First-principles data

We ran HISS on the L21 ScPd2In (110) surface (slab thickness = 9.2 Å) and found that its electronic density of states near the Fermi level (within about 0.2 eV) is 0.324 states/eV per atom.

When the Na_Zr defect in HfZr2NbN4 (space group No. 123) (1/8 substitution) is calculated with TM, the electronic density of states near the Fermi level (within about 0.4 eV) is 0.328 states/eV per atom.

We ran HSE06 on a (110) film of Pd2Au8Ag (approximately 8 Å thick, indexed in the ordered unit cell, with Ni on the outermost Au sites) and found that its calculated band gap is 0.00 eV.

When the (010) surface of Ba3WO6 (space group C2/m) (9.1 Å film) is calculated with HSE06, the calculated band gap is 3.27 eV.

We ran LDA on the VRuNiGa (100) surface (space group No. 119) (slab thickness = 3.8 Å) and found that its electronic density of states near the Fermi level (within about 0.2 eV) is 0.774 states/eV per atom.

We ran PBEsol on a neutral Ga vacancy (site 2 of 2) in In5Ga3Te8 (space group I4/mmm) (32-atom cell, from the pure elements) and found that its energy of formation is 0.30 eV.

We ran PBEsol on Mn2Fe2Pd3 (space group No. 44) (remark: doubtful) and found that its magnetic moment is 0.13 Bohr magnetons per atom.

When the (110) surface of TiMoN (space group I41md) (4.4 Å film) is calculated with LDA, the electron work function is 3.94 eV.

When CaYTeSe (space group No. 160) is calculated with r²SCAN+rVV10, the electronic density of states near the Fermi level (within about 0.2 eV) is 0.399 states/eV per atom and the mean Fermi speed is 5.707 10⁵ m/s.

We ran HISS on the (11-20) surface of Mg2Cd3STe4 (space group R3m) (4.5 Å film) and found that its ionization energy is 6.44 eV.

When the neutral La_Ba defect in BaLa3Ag4 (space group No. 123) (cell size N_atoms = 32) is calculated with WC, the electronic density of states near the Fermi level (within about 0.4 eV) is 1.056 states/eV per atom.

We ran PET-OMat-S (machine-learned potential) on the neutral v_Sb defect in GaB4P4Sb (space group No. 82) (40-atom host supercell, chemical potentials taken from the elemental phases) and found that its energy of formation is 3.42 eV.

When Si substituting for Ge in La4Ge2As (space group I-42d) (1 in 8) is calculated with r2SCAN, the a-axis length is 9.339 Å, the c-axis lattice parameter is 9.317 Å, the mean dopant-site bond length (CN = 8) is 3.224 Å and the ΔV_atom/V_atom is -0.164 %.

We ran HSE06 on the neutral v_Ga defect (site 2 of 2) in In2GaN3 (space group No. 146) (cell size N_atoms = 24) and found that its calculated widest DOS gap near the Fermi level E_F is 0.215 eV, its calculated energy gap between occupied and unoccupied states is 0.215 eV, its net magnetic moment of the simulation cell (spin only) is 3 Bohr magnetons and its maximum site-projected spin moment is 0.624 Bohr magnetons.

When In3Au2SbP4 (space group No. 8) is calculated with r2SCAN, the density is 7.828 g/cm3, the average nearest-neighbor distance ⟨d_NN⟩ is 2.606 Å, the a-axis length is 12.87 Å, the lattice constant b is 3.839 Å, the c-axis lattice parameter is 9.641 Å and the β angle of the conventional unit cell is 118.8 °.

We ran PBEsol on the neutral v_Al defect (site 1 of 4) in Rh2Ni5Al7 (space group No. 10) (28-atom host supercell, chemical potentials taken from the elemental phases) and found that its energy of formation is 2.78 eV.